{"compound": "dehydrated amorphous SiO2 surface exposing strained silicon atoms and bearing 1.4 free OH groups per square nanometer", "system": "C atom (in C2H3O2; bonded to 2 O and C) of reacted acetic acid (split into C2H3O2 (on Si) and H (on O)), 0.69 nm⁻² coverage", "method": "HSE06 ΔSCF on r²SCAN+rVV10 geometries", "remark": "not checked against measurements; one small patch, and a learned potential made the glass; the surface is metastable, as it has a lower form; other products may be lower; less sure, as electrons probably drifted into a level that the hole pulls down", "core-level C 1s binding-energy shift (relative to C bonded to 2 O and C in gaseous AcOH) [eV]": -0.02}